DFT results

mBJ run on TiSiC2 (space group P63mc) finished: calculated widest gap near the Fermi level = 1.336 eV, calculated gap between filled and empty levels = 1.336 eV
PBEsol run on Ag3AsS3 (space group R3c), neutral S vacancy, 28-atom cell finished: calculated widest gap near the Fermi level = 0.783 eV, calculated gap between filled and empty levels = 0.783 eV; vs lab value: undoped Ag3AsS3 (R3c): band gap = 2.0 eV (approximate)